Calculated properties

formula & symmetry & functional & energy spacing of the two uppermost valence bands [eV] \\
\hline
barium telluride (BaTe$_{2}$) & I4/mcm & r2SCAN+rVV10 & 1.07 \\
Ba$_{5}$B$_{4}$TeO$_{14}$ & P4/mnc & DFT-r2SCAN & 0.00 \\
In2MoO6 & P42/mnm & DFT-r2SCAN & 0.21 \\
C$_{16}$H$_{18}$Cl$_{2}$N$_{2}$O$_{10}$Pd & P$\bar{1}$ & r2SCAN+rVV10 & 0.25 \\
BaCaZnBi$_{2}$ intermetallic & Cmc2$_{1}$ & r2SCAN+rVV10 & 0.00 \\
TbLuCu2O2Se2 & P4mm & DFT-r2SCAN & 0.00 \\